Computed values

Formula & Case & Functional & Result \\
\hline
wurtzite zinc(II) oxide & Mg-vacancy pair (Mg_Zn–v_Zn), Q = +1, S = 3/2, point group ~Cs & r2SCAN on HSE06 geometries & net spin on all the Mg atoms 0.00 electrons; net spin on all the O atoms 2.76 electrons; net spin on all the Zn atoms 0.24 electrons \\
periclase (magnesia) & vacancy-vacancy pair (v_O–v_O), charge +1, spin 1/2, about D2h symmetry & HSE & net spin on all the Mg atoms 0.80 electrons; net spin on all the O atoms 0.20 electrons \\